DFT results

With TASK on r²SCAN geometries, we obtain for Ce-doped InGaZnO$_4$ (R3m, 25% of In sites substituted, 3.1×10²¹ cm⁻³) (Ga and Zn ordered into separate layers, periodic impurities in the neutral charge state, lattice vectors from r2SCAN before doping, SOC off) (remark: not checked against measurements; dopant states pin the Fermi level, so the carrier count is an estimate) a total magnetization per dopant atom of 0.81 μ_B, a local magnetic moment of Ce of 0.78 μ_B and a magnetic moment on the atoms neighboring Ce of -0.05 μ_B.
With r2SCAN, we obtain for InGaZnO$_4$:W (R3m) at a doping concentration of 7.7×10²⁰ cm⁻³ (6.25% of In replaced) (crystal with Ga and Zn in separate layers, periodic array of neutral dopants, at the undoped r2SCAN lattice, site symmetry 3m, no spin-orbit coupling) (remark: not checked against measurements; dopant states pin the Fermi level, so the carrier count is an estimate) a total magnetization per dopant atom of 2.38 μ_B, a local magnetic moment of W of 1.82 μ_B and a magnetic moment on the atoms neighboring W of 0.01 μ_B.
With LAK on r²SCAN geometries, we obtain for Sn-doped InP (F-43m, 6.1×10²⁰ cm⁻³, 3.12% of In sites substituted) (periodically arranged neutral impurities, cell dimensions from r2SCAN+rVV10 for the undoped crystal, no spin-orbit interaction) (remark: not checked against measurements; its carriers are neither clearly free nor bound) a total magnetization per dopant atom of 0.59 μ_B, a local magnetic moment of Sn of 0.10 μ_B and a magnetic moment on the atoms neighboring Sn of 0.18 μ_B.
Calculations on heavily indium-doped 3C-SiC (F-43m) with 1.56% carbon-site substitution (7.6×10²⁰ cm⁻³) (periodically doped with neutral impurities, r2SCAN cell parameters from before doping, excluding SOC) with LAK on r²SCAN geometries (remark: not checked against measurements) yield a total magnetization per dopant atom of 1 μ_B, a local magnetic moment of In of 0.30 μ_B and a magnetic moment on the atoms neighboring In of 0.18 μ_B.
Calculations on Ti-doped InGaZnO$_4$ (R3m, 11.1% of Zn sites substituted, 1.4×10²¹ cm⁻³) (crystal with Ga and Zn in separate layers, periodic array of neutral dopants, at the undoped r2SCAN lattice, site symmetry m) with r2SCAN (remark: not checked against measurements) yield a total magnetization per dopant atom of 0.81 μ_B.
Calculations on 4H-SiC (P63mc) with N on 2.08% of the Si sites (1.0×10²¹ cm⁻³) (periodic array of neutral dopants, site beside 4 C (hexagonal), at the undoped r2SCAN lattice, site symmetry 3m, no spin-orbit coupling) with HSE06 on r²SCAN geometries (remark: not checked against measurements; another form is close in energy, and other methods may prefer it) yield a total magnetization per dopant atom of 1 μ_B, a local magnetic moment of N of 0.22 μ_B and a magnetic moment on the atoms neighboring N of 0.29 μ_B.
Calculations on GaN:Si (P6_3mc, N_Si = 6.1×10²⁰ cm⁻³, substitutional on 1.39% of the N sublattice) (periodically doped with neutral impurities, r2SCAN cell parameters from before doping, excluding SOC) with LAK on r²SCAN geometries (remark: not checked against measurements) yield a total magnetization per dopant atom of 1 μ_B, a local magnetic moment of Si of 0.19 μ_B and a magnetic moment on the atoms neighboring Si of 0.16 μ_B.
Calculations on Mo-doped ZnO (P63mc, 2.78% of Zn sites substituted, 1.2×10²¹ cm⁻³) (neutral dopant in a 3m configuration, repeated periodically, cell clamped at the dopant-free r2SCAN lattice, SO coupling ignored) with LAK on r²SCAN geometries (remark: not checked against measurements) yield a total magnetization per dopant atom of 2.1 μ_B, a local magnetic moment of Mo of 1.71 μ_B and a magnetic moment on the atoms neighboring Mo of 0.16 μ_B.
Calculations on GaN:Ge (P6_3mc, N_Ge = 9.2×10²⁰ cm⁻³, substitutional on 2.08% of the N sublattice) (periodically doped with neutral impurities, r2SCAN cell parameters from before doping, excluding SOC) with r2SCAN (remark: not checked against measurements) yield a total magnetization per dopant atom of 1 μ_B, a local magnetic moment of Ge of 0.25 μ_B and a magnetic moment on the atoms neighboring Ge of 0.15 μ_B.